Compound & System & Method & Remark & Transition level above valence band of bixbyite In2O3 (+4/+3) [eV] \\
\hline
substitutional nitrogen on the oxygen site with additional hydrogen in the vicinity of the amorphous Al2O3/bixbyite In2O3(001) interface & 2.5 Å from interface 1, on the bixbyite In2O3 side & r²SCAN & one site in one model; one charge is only metastable; the passivant doesn't stay bonded at the defect; includes a wider rearrangement of the stack; an unsure charge correction; its depth differs with its charge; the same calculation in HSE06 missed its lab check & 1.85 \\